## IGZO [#10], antisite Zn on the Ga sublattice paired with N replacing O, ordered cation arrangement, at the O site with 2 Ga and 2 Zn nearest neighbours, mean distance 1.99 Å, net magnetization 2 μB in charge state +2 and 1 μB in charge state +1, metastable structure in charge state +1
r2SCAN results
remark: one charge is never the lowest (negative U); such values missed their lab check
relaxation energy in charge state +2, from the equilibrium geometry of charge state +1: 1.06 eV
Huang–Rhys factor in charge state +2, starting from the geometry of charge state +1: 32
effective phonon energy at charge +2, +2/+1 configuration coordinate: 28 meV
effective phonon energy at charge +1, +2/+1 configuration coordinate: 28 meV

## hydrogen-passivated Ge(100)-2×1 surface with one hydrogen atom on each dimer atom, etch step (*Ge)2GeBr2 + HBr(g) → (*Ge)GeBr3 + *GeH (HBr breaking the Ge-Ge back bond; once the site has reacted with 1 HBr), A$_{cell}$ = 1.28 nm²
r2SCAN+rVV10 results
interatomic distance between the newly bonded Ge and Br atoms in the product: 2.35 Å
interatomic distance between the newly bonded Ge and H atoms in the product: 1.54 Å

## the reaction Co(acac)2(g) + 2 SiH3CH3(g) → CoSi2(s) + 2 CH3CCH(g) + C2H4(g) + 2 HCHO(g) + 2 CO(g) + 5 H2(g), acac: acetylacetonate
ωB97M-V with measured sublimation enthalpies and rev-vdW-DF2's formation energy of the solid results
remark: this method missed its lab check
enthalpy change of the reaction at 298 K: 7.44 eV

## a-InGaZnO (In:Ga:Zn = 2:1:2), In atom (neighbours O at 2.12, 2.13, 2.14, 2.17 and 2.17 Å; nearest metal Zn at 2.97 Å; 5.96 Å from the defect) at an O vacancy holding one H (charge 0; as H on metal; the missing O was bonded to 1 In and 3 Zn; nearest metals Zn at 1.8 Å, Zn at 2.3 Å, Zn at 2.3 Å, In at 3.1 Å and Zn at 3.6 Å)
LAK on r2SCAN geometries results
remark: a learned potential made the glass; this form is never the stable one in HSE06
atomic s spin population ρ$_{s}$ in the PAW sphere: 0.002 electrons
l = 1 projected spin population in the atom's PAW augmentation sphere: 0.002 electrons
d component of the site-projected spin magnetisation (PAW sphere): 0.001 electrons

## surface reaction SiF(CH$_{3}$)$_{3}$_ads → SiF(CH$_{3}$)$_{2}$_ads + CH$_{3}$_ads over W(110)
r2SCAN+rVV10//rev-vdW-DF2 results
remark: not checked against measurements
surface reaction energy ΔE, each adsorbate in its own cell: -1.35 eV

## amorphous SiO$_{2}$ terminated with 2.1 OSiMe3 and 2.1 OH per nm², reacted atomic O (turned into CH3O (with CH3 from the slab, on Si)), at a coverage of 0.69/nm²
r2SCAN on r2SCAN+rVV10 geometries results
remark: one small patch, and a learned potential made the glass; the surface is metastable, as it has a lower form; other products may be lower
ΔE$_{vac}$ (adsorbate-covered minus adsorbate-free surface): 0.04 eV

## the reaction AlH(CH3)2* → Al(CH3)2* + H* on Al/Rh-terminated RhAl(110) precovered with 5.9 Cl per nm², 1.01 nm² cell
r2SCAN+rVV10//rev-vdW-DF2 results
remark: this method puts whole depositions too far uphill; a bond is so stretched that an adsorbate may be little more than its pieces; the layer rearranges into a higher form than its reference, and a lower one may exist; it may split as it lands
surface reaction energy ΔE, each adsorbate in its own cell: -0.18 eV

## nitrided 4H-SiC/SiO$_{2}$ stack with (0001) and (000-1) interfaces, Si atom (bonded to 2 O at 1.64 Å, 1 C at 1.86 Å and 1 Si at 2.53 Å; 1.5 Å from the defect's centre; 1.0 Å into the amorphous SiO2 from the interface at the C face (000-1) of 4H-SiC) at an O vacancy (charge 0; 1.5 Å into the amorphous SiO2 from the interface at the C face (000-1) of 4H-SiC) in a stack
PBEsol ΔSCF on HSE06 geometries results
remark: atoms' shifts narrowly missed their lab check; one small model of the interface; the frozen core made Si's shifts 12% too large in test molecules
ΔE$_{B}$(Si 2p) relative to the same atom in the defect-free system: -0.71 eV
initial-state component of the Si 2p CLS vs. the same atom in the defect-free cell: -0.17 eV
final-state (screening) contribution to the Si 2p binding energy shift relative to the same atom in the defect-free structure: -0.54 eV

## the gas-phase ligand exchange Ru(Me-amd)2(CO)2 + AlCl3 → Ru(Me-amd)Cl(CO)2 + Al(Me-amd)Cl2, Me-amd: N,N'-dimethylacetamidinate
ωB97X-D3(BJ) results
Al–N internuclear separation for the new bond in the second-listed product: 1.90 Å
Mayer bond order of the new Al-N bond in the second product: 1.46
Al Hirshfeld charge (product 2): 0.46 e

## Ti3SiC2 [P63/mmc], Mn migration by the vacancy mechanism, on Si's site, paired with a vacancy of Si
PBEsol on r2SCAN geometries results
m_Mn at the TS: 2.50 Bohr magnetons

## beta-gallium oxide [#12], Ag replacing Ga, charge -1, spin 1/2, on the Ga site with 6 O at a mean 2.00 Å, about C1 symmetry, nucleus: O with 3 Ga at 1.85 to 2.07 Å and 1 Ag at 2.14 Å, 2.14 Å from the atom with the most spin
DD-PBE0 on HSE06 geometries results
¹⁷O hyperfine coupling (A$_{xx}$ + A$_{yy}$ + A$_{zz}$)/3: -55.8 MHz
¹⁷O anisotropic hfi parameter (A∥ − a)/2: -21.4 MHz
¹⁷O C$_{Q}$: -2.17 MHz
net spin within the atom's Voronoi cell: 0.123 electrons

## clean p(2×2)-reconstructed Si$_{0.5}$Ge$_{0.5}$(100) surface with asymmetric dimers, C atom (bonded to O, and to Si of the surface) of intact adsorbed CO, at a coverage of 0.82/nm²
HSE06 ΔSCF on r2SCAN+rVV10 geometries results
remark: not checked against measurements; one random arrangement of the alloy; less sure, as electrons probably drifted into a level that the hole pulls down
C 1s core-level shift (CLS) from the line of C bound to O in gas-phase CO: -4.46 eV